{"compound": "Mg2CdSn2Te5", "space_group": "R3m", "method": "DFT-PBEsol", "hole mass (harmonic mean over directions) [m_e]": 0.798}
{"compound": "CaClI", "space_group": "C2/m", "method": "r2SCAN+D3(BJ)", "remark": "doubtful", "hole mass (harmonic mean over directions) [m_e]": 1.270}
{"compound": "GaAl2B2N5", "space_group": "Imm2", "method": "DFT-r2SCAN", "remark": "doubtful", "hole mass (harmonic mean over directions) [m_e]": 0.683}
{"compound": "NaAgCaPbCl6", "space_group": "R3", "method": "DFT-PBEsol", "remark": "doubtful", "hole mass (harmonic mean over directions) [m_e]": 6.051}
{"compound": "MgCd2ZnSe4", "space_group": "P-42m", "method": "EV93", "hole mass (harmonic mean over directions) [m_e]": 0.389}
{"compound": "SrCa2PbTe2Se2", "space_group": "P2/m", "method": "DFT-r2SCAN", "remark": "doubtful", "hole mass (harmonic mean over directions) [m_e]": 0.560}
{"compound": "PbZn3Se2STe", "space_group": "Cm", "method": "DFT-PBEsol", "remark": "doubtful", "hole mass (harmonic mean over directions) [m_e]": 0.648}
{"compound": "GaAl2PAs2", "space_group": "I-4m2", "method": "DFT-r2SCAN", "hole mass (harmonic mean over directions) [m_e]": 0.266}
{"compound": "Al7P2As3Sb2", "space_group": "R3m", "method": "DFT-r2SCAN", "hole mass (harmonic mean over directions) [m_e]": 0.314}
{"compound": "Zn3BiClI2", "space_group": "Pm", "method": "DFT-r2SCAN", "hole mass (harmonic mean over directions) [m_e]": 0.141}
{"compound": "Ba3SiO", "space_group": "Imma", "method": "HLE16", "hole mass (harmonic mean over directions) [m_e]": 0.360}
{"compound": "PbB2ZrSO5", "space_group": "P1", "method": "DFT (LDA)", "hole mass (harmonic mean over directions) [m_e]": 1.117, "energy of mixing from PbB2ZrO6 and PbB2ZrS6 in the R-3 structure [meV/atom]": 3.313}
{"compound": "Hg2Pb5S4Se3", "space_group": "R3m", "method": "BEEF-vdW", "hole mass (harmonic mean over directions) [m_e]": 0.511}
{"compound": "Ag2InGaO4", "space_group": "P-6m2", "method": "DFT-PBEsol", "remark": "doubtful", "hole mass (harmonic mean over directions) [m_e]": 1.267}
{"compound": "CsPbTlCl6", "space_group": "P312", "method": "DFT (LDA)", "remark": "doubtful: it relaxed to a cell whose proportions differ from the given one's by over 8%", "hole mass (harmonic mean over directions) [m_e]": 2.755, "shear modulus (Hill average) [GPa]": 2.61, "Young's modulus (Hill average) [GPa]": 7.32, "elastic constant C11 [GPa]": 27.27, "elastic constant C12 [GPa]": 24.02, "elastic constant C13 [GPa]": 10.44}
{"compound": "YHSSe", "space_group": "P21/m", "method": "mTASK", "remark": "doubtful", "hole mass (harmonic mean over directions) [m_e]": 0.566}
{"compound": "Ag2PbSnCl6", "space_group": "R3", "method": "TM", "remark": "doubtful: it relaxed to a cell whose proportions differ from the given one's by over 8%", "hole mass (harmonic mean over directions) [m_e]": 1.962}
{"compound": "Al2STe2", "space_group": "Imm2", "method": "DFT-r2SCAN", "hole mass (harmonic mean over directions) [m_e]": 0.624}
{"compound": "KZnHgGaSe4", "space_group": "I-4", "method": "mBJ", "remark": "doubtful", "hole mass (harmonic mean over directions) [m_e]": 0.973}
{"compound": "SnC5Si2", "space_group": "I-4", "method": "GFN1-xTB (tight binding)", "hole mass (harmonic mean over directions) [m_e]": 0.773, "shear modulus (Hill average) [GPa]": 148.7, "Young's modulus (Hill average) [GPa]": 370.1, "elastic constant C11 [GPa]": 372.9, "elastic constant C12 [GPa]": 178.3}
{"compound": "Li2InBS4", "space_group": "I-4", "method": "DFT-PBEsol", "remark": "doubtful", "hole mass (harmonic mean over directions) [m_e]": 0.742}
{"compound": "Mg2GeSiP4", "space_group": "I-4", "method": "PBEsol+U", "hole mass (harmonic mean over directions) [m_e]": 0.335}
{"compound": "Ag2HgSiSTe3", "space_group": "Cm", "method": "r2SCAN+SOC", "hole mass (harmonic mean over directions) [m_e]": 0.224}
{"compound": "CsLaS2O8", "space_group": "P-3m1", "method": "DFT-r2SCAN", "remark": "doubtful", "hole mass (harmonic mean over directions) [m_e]": 2.851}